LaPdBi (space group F-43m); r²SCAN; magnetic moment per atom 0.00 Bohr magnetons per atom
TlMnAuO5 (space group Pbam); r2SCAN+U; shear elastic modulus 26 GPa; Young's modulus (Y) 72 GPa
Hf4Ta3Mo4Os (space group P4/mmm); Eliashberg theory (on r2SCAN's linear response, with PBEsol's spin-orbit correction); Sommerfeld constant from r2SCAN with any spin-orbit coupling correction included 61.31 mJ/(mol K²); anisotropic Eliashberg Tc with the r2SCAN functional (incl. SOC correction, if any) 7.8 K; r2SCAN electron-phonon coupling constant λ including any spin-orbit correction 0.90; Tc (iso. Eliashberg, r2SCAN, incl. any SOC correction) 7.5 K; relative width of the superconducting gap distribution on the Fermi surface in r2SCAN, with any spin-orbit coupling correction 29 %; clean-limit London penetration depth (r2SCAN, with any spin-orbit correction) 48 nm
Hf2N2Te (space group Immm); r²SCAN; compression modulus 124 GPa
Mg2Hf3N4 (space group R-3m); r²SCAN; ΔEf -1.52 eV atom⁻¹
Zn3Al2As4 (space group I-42m); HSE06; calculated minimum direct band gap 1.18 eV; mass per unit volume 4.72 g/cm³; energy relative to competing phases 98 meV/atom
TlBiO3 (space group R3c), temperature: 300; r²SCAN; c-axis lattice thermal conductivity at room temperature from the Boltzmann transport equation with r2SCAN 2.68 W/(m·K)
Sc2Ge2O7 (space group Fd-3m); r²SCAN; magnetic moment per atom 0.00 Bohr magnetons per atom
aluminum antimonide(11-21) surface (space group P63mc); r²SCAN (remark: may be polar); surface energy per unit area 0.78 J/m^2
chalcopyrite zinc germanium nitride, temperature: 300, bands: hse06, carriers: holes, doping: 19; AMSET (r2SCAN's bands fitted to HSE06's, with spin-orbit coupling); S (AMSET, p = 10¹⁹ cm⁻³, T = 300 K) 291 μV/K; AMSET power factor S²σ at optimal hole doping at room temperature 22.3 μW/(cm K²); maximum p-type power factor along the best axis at room temperature from AMSET 22.7 μW/(cm K²); p-type power factor anisotropy at room temperature (AMSET, best-axis peak over worst-axis value at the same doping) 1.0; p-type zT_max at room temperature for an assumed κ_lat 0.34
sulvanite-type copper vanadium telluride (space group P-43m), temperature: 300, carriers: electrons, doping: 19; AMSET, without screening, in r2SCAN with spin-orbit coupling; μe (AMSET, 300 K) 26 cm² V⁻¹ s⁻¹; S (AMSET, ne = 10¹⁹ cm⁻³, T = 300 K) -545 μV/K; (S²σ)_max (n-type, T = 300 K, AMSET) 42.9 μW/(cm K²)
Ge2Si5As (space group P-3m1), temperature: 300; Boltzmann equation in r2SCAN+D4; direction-averaged lattice contribution to the thermal conductivity at room temperature from Boltzmann transport theory at the r2SCAN level 32.21 W/(m·K); smallest principal value of the lattice thermal conductivity tensor at room temperature from r²SCAN with van der Waals interactions 2.57 W/(m·K); r2SCAN Boltzmann-transport lattice thermal conductivity anisotropy (highest/lowest direction) at room temperature 18.27; mean phonon Γ/ω (r2SCAN+vdW, 300 K) 0.3 %; off-diagonal share of the lattice thermal conductivity at room temperature from r2SCAN Boltzmann transport 1.00 %
Rb2Mo3O9(TeO3) (space group R3), (01-12) surface; r²SCAN; surface energy per unit area 0.31 J/m^2
CrTc2C2 (space group P63/mmc); PBEsol; shear elastic modulus 234 GPa; Young's modulus (Y) 579 GPa
SrRu2O6(11-22) surface (space group P-31m); r²SCAN; surface energy per unit area 0.90 J/m^2
Mg3NiO4 (space group P4/mmm); r2SCAN+U; magnetic moment per atom 0.00 Bohr magnetons per atom
lepidocrocite (ferric oxyhydroxide) (space group Cmc21), start: r²SCAN; G0W0 from r2SCAN; Eg (G0W0/r2SCAN) 2.43 eV; G0W0/r2SCAN lowest spin-allowed direct bandgap 2.58 eV; CBM spin splitting (G0W0, r²SCAN starting point) 0.00 eV; valence band edge spin splitting (G0W0 on r2SCAN) 0.00 eV
PbP2N4 (space group Ama2); r²SCAN; volume 12.4 Å3/atom
ScMgAl2 (space group I4/mmm), (112) surface; r2SCAN+rVV10; vacuum work function 3.95 eV
SrCaO2 (space group R-3m); an optimally tuned hybrid with spin-orbit coupling; calculated band-gap energy 5.93 eV
RuIn3 (space group P42/mnm); r²SCAN; high-frequency dielectric constant ε∞ (r2SCAN) 21.70
silver tellurite (space group P21/c); r²SCAN; high-frequency dielectric constant 5.26; lowest optical phonon frequency at Γ 21 cm^-1; highest zone-centre phonon wavenumber with the longitudinal-optical (LO) correction 707 cm^-1
α-copper molybdate; r2SCAN+U (remark: the magnetic order is undecided); largest local moment 0.76 Bohr magnetons; saturation magnetisation μ_0M_s 0.14 T; energy change from FM to the most stable non-FM ordering 0.0 meV per magnetic atom
Li16Cu32GaGe3Si12 (space group I4mm); r²SCAN; volume 11.8 Å3/atom